Computed values

Compound; Symmetry; System; Functional; Remark; Result
Ti3InN; Pm-3m; +1% biaxial strain in the (001) plane; PBEsol; -; "energy difference ΔE with respect to the unstrained lattice 0.283 meV atom⁻¹; mean in-plane stress σ∥ (positive = tensile) 1.022 GPa"
MnCN2; P63/mmc; -; LDA; not the ground state; largest local spin magnetic moment μ_spin 4.086 μ_B
Sc2IrCoGa4; Amm2; -; LDA; -; DOS within ~0.2 eV of EF 0.692 states/eV per atom
Hg2Be3Se3Te2; Cm; -2% uniaxial strain along [010]; HSE06; -; calculated band-gap energy 1.1 eV
ScHfTaO6; P-31c; -; r2SCAN; -; "C13 115.0 GPa; C33 207.5 GPa; C44 96.44 GPa; Hill-averaged Poisson ratio 0.281; longitudinal sound velocity vl (polycrystalline) 6.352 km/s; transverse acoustic velocity vT in polycrystalline form 3.508 km/s"
VPt3Zn2; P4/mmm; -; SevenNet-l3i5 (machine-learned potential); -; "C44 63.97 GPa; Hill-averaged Poisson ratio 0.356; longitudinal sound velocity vl (polycrystalline) 4.072 km/s; transverse acoustic velocity vT in polycrystalline form 1.924 km/s; θD^el 264.0 K"
Zr2Ta2NbCo; C2/m; +1% uniaxial strain along [001]; r2SCAN; -; calculated band-gap energy 0.0 eV
FeMn3Ni3; R3m; -0.8% uniaxial strain along [0001]; r2SCAN; -; "DOS within ~0.2 eV of EF 1.446 states/eV per atom; energy difference ΔE with respect to the unstrained lattice 0.879 meV atom⁻¹; uniaxial normal stress (compression negative) -3.708 GPa"
CrS; P63/mmc; -; MVS; not the ground state; net magnetic moment μ 1.6 μB/atom
Ca2Al2Te5; P-3m1; -; r2SCAN+D4; -; calculated band-gap energy 0.8 eV
GaAl3P3Bi; R3m; -; r2SCAN; -; "C13 37.96 GPa; C33 147.9 GPa; C44 39.20 GPa; Hill-averaged Poisson ratio 0.254; longitudinal sound velocity vl (polycrystalline) 5.688 km/s; transverse acoustic velocity vT in polycrystalline form 3.266 km/s"
Cd8Pb; I4/mmm; -; PBEsol; -; average volume per atom 22 A^3/atom
TiZr3SSe7; P3m1; +3.6% biaxial strain in the (0001) plane, other dimensions held; rVV10; -; mean in-plane stress σ∥ (positive = tensile) 4.120 GPa
Li2YLuS4; I-4m2; -; HSE06; -; "calculated minimum direct band gap 2.950 eV; median of the energy distribution of optical transitions 7.125 eV"
Mg3Y3AuSi2; P-62m; -; r2SCAN; -; "DOS within ~0.2 eV of EF 0.242 states/eV per atom; VRH shear modulus G 55.98 GPa; polycrystalline Young's modulus (Hill) 135.7 GPa; C11 142.9 GPa; C12 30.71 GPa; C13 58.73 GPa"
PbHg3SeTe3; Pmm2; -; PBEsol; -; calculated band-gap energy 0.4 eV
La2Pd4Ga3Si; P-4m2; -; PBEsol; doubtful; DOS within ~0.2 eV of EF 0.580 states/eV per atom
Sr2MnZnO2SeS; P3m1; -; MACE-MPA-0 (machine-learned potential); -; average volume per atom 21 A^3/atom
TiVS2Se2; P-6m2; -; rVV10; -; enthalpy of formation -0.9 eV atom⁻¹
K5AgAs2; R-3m; -; PET-OMat-S+D3(BJ) (machine-learned potential); -; average volume per atom 31 A^3/atom
Mg2BeCd2HgSe6; Pm; -; PBE0; -; calculated minimum direct band gap 2.747 eV
Mn2CoSi; F-43m; -; r2SCAN+rVV10; doubtful: it includes the strain energy of another functional's geometry; enthalpy of formation -0.2 eV atom⁻¹
HfTaW2Si4; Pmmm; -; r2SCAN; -; enthalpy of formation 0.0 eV atom⁻¹
HfPd8; I4/mmm; -; MACE-MPA-0 (machine-learned potential); -; lowest q = 0 optical phonon frequency ν_opt (minus sign if imaginary) 98.51 1/cm